BiRuO$_{3}$ (space group R3c), -3% biaxial strain parallel to (0001) by PBEsol → (0001) out-of-plane strain 4.926 %
In$_{6}$GaAs$_{7}$ (space group R3m), +1% biaxial strain parallel to (0001) by PBE → (0001) out-of-plane strain -0.566 %
Co$_{5}$Pt$_{2}$Cu (space group P3m1), +1% biaxial strain parallel to (0001) by PBEsol → (0001) out-of-plane strain -0.717 %
CdZn3S3Se (space group R3m), +1% biaxial strain in the (0001) plane by PBEsol → (0001) out-of-plane strain -0.737 %